DFT results

1. Co$_2$Pb$_3$ (space group #116): SevenNet-0 (machine-learned potential) (remark: without LO-TO splitting) highest Γ-point phonon frequency 160 cm^-1
2. Sc$_5$HfAu$_4$ (space group #123): PBEsol (remark: without LO-TO splitting) highest Γ-point phonon frequency 239 cm^-1
3. Hf$_5$MoCo$_4$ (space group #123): SevenNet-l3i5 (machine-learned potential) (remark: without LO-TO splitting) highest Γ-point phonon frequency 171 cm^-1
4. Ba$_2$TaTiO$_6$ (space group #123): MACE-MPA-0 (machine-learned potential) (remark: without LO-TO splitting) highest Γ-point phonon frequency 485 cm^-1
5. Zn$_7$Al$_3$ (space group #12): PBEsol (remark: without LO-TO splitting) highest Γ-point phonon frequency 273 cm^-1
6. K$_2$PtI$_3$Br (space group #38): LDA (remark: without LO-TO splitting) highest Γ-point phonon frequency 220 cm^-1
7. KTaSe2 (space group P63/mmc): LDA (remark: without LO-TO splitting) highest Γ-point phonon frequency 274 cm^-1
8. K2SiS3 (space group C2/m): PET-MAD-S 1.6 (machine-learned potential) (remark: without LO-TO splitting) highest Γ-point phonon frequency 581 cm^-1
9. LiNbOsSn (space group F-43m): PET-OMAD-S (machine-learned potential) (remark: without LO-TO splitting) highest Γ-point phonon frequency 380 cm^-1
10. MgRuO$_4$ (space group #141): SevenNet-l3i5 (machine-learned potential) (remark: without LO-TO splitting) highest Γ-point phonon frequency 916 cm^-1
11. Co$_7$RhNi$_2$ (space group #156): SevenNet-l3i5 (machine-learned potential) (remark: without LO-TO splitting) highest Γ-point phonon frequency 313 cm^-1
12. IrTl$_2$PO$_8$ (space group #65): MACE-MPA-0 (machine-learned potential) (remark: without LO-TO splitting) highest Γ-point phonon frequency 698 cm^-1
13. Fe$_5$Ni$_6$Sn (space group #12): PBEsol (remark: without LO-TO splitting) highest Γ-point phonon frequency 322 cm^-1
14. BaCdAsF (space group P4/nmm), on the lattice of BaCdSbF: SevenNet-0 (machine-learned potential) (remark: without LO-TO splitting) highest Γ-point phonon frequency 211 cm^-1
15. Ti3RuZn2 (space group P4/mmm): PBEsol (remark: without LO-TO splitting) highest Γ-point phonon frequency 309 cm^-1
16. TaCr$_2$C (space group #65): PET-OMat-S (machine-learned potential) (remark: without LO-TO splitting) highest Γ-point phonon frequency 704 cm^-1
17. Y$_2$FeNiGe$_4$ (space group #38): PBEsol (remark: without LO-TO splitting) highest Γ-point phonon frequency 336 cm^-1
18. Pt$_2$Pd$_2$Co$_5$ (space group #12): MACE-MPA-0 (machine-learned potential) (remark: without LO-TO splitting) highest Γ-point phonon frequency 220 cm^-1
19. Y2S2Te (space group I4/mmm): PET-OMAD-S (machine-learned potential) (remark: without LO-TO splitting) highest Γ-point phonon frequency 331 cm^-1
20. C$_6$H$_{10}$O$_3$ (space group #145): r2SCAN+D3(BJ) (remark: without LO-TO splitting) highest Γ-point phonon frequency 3451 cm^-1
21. Re$_5$Fe$_3$ (space group #65): MACE-MPA-0 (machine-learned potential) (remark: without LO-TO splitting) highest Γ-point phonon frequency 202 cm^-1
22. Ba2Lu2O5 (space group P4/mmm): MACE-MPA-0 (machine-learned potential) (remark: without LO-TO splitting) highest Γ-point phonon frequency 691 cm^-1
23. RbSbTe$_2$ (space group #160): r2SCAN (remark: without LO-TO splitting) highest Γ-point phonon frequency 153 cm^-1
24. V$_5$MoC$_4$ (space group #83): SevenNet-l3i5 (machine-learned potential) (remark: without LO-TO splitting) highest Γ-point phonon frequency 647 cm^-1
25. Al$_3$N$_2$P (space group #36): PBEsol (remark: without LO-TO splitting) highest Γ-point phonon frequency 675 cm^-1
26. La$_2$PdCdSb$_2$O$_2$ (space group #115): MACE-MPA-0 (machine-learned potential) (remark: without LO-TO splitting) highest Γ-point phonon frequency 365 cm^-1
27. Sr$_4$BaO$_5$ (space group #87): rigid-ion Morse (force field) (remark: without LO-TO splitting) highest Γ-point phonon frequency 422 cm^-1
28. AgLi$_8$ (space group #139): PET-OMat-S (machine-learned potential) (remark: without LO-TO splitting) highest Γ-point phonon frequency 335 cm^-1
29. TiW$_4$ (space group #69): MACE-MPA-0 (machine-learned potential) (remark: without LO-TO splitting) highest Γ-point phonon frequency 236 cm^-1
30. Sr2Pd3Sb4 (space group P-4m2): PET-OMat-S (machine-learned potential) (remark: without LO-TO splitting) highest Γ-point phonon frequency 187 cm^-1
31. W3Hf2Ta3C8 (space group P2/m): r2SCAN (remark: without LO-TO splitting) highest Γ-point phonon frequency 704 cm^-1
32. KTlCdSnSe$_4$ (space group #23): PET-OMat-S (machine-learned potential) (remark: without LO-TO splitting) highest Γ-point phonon frequency 227 cm^-1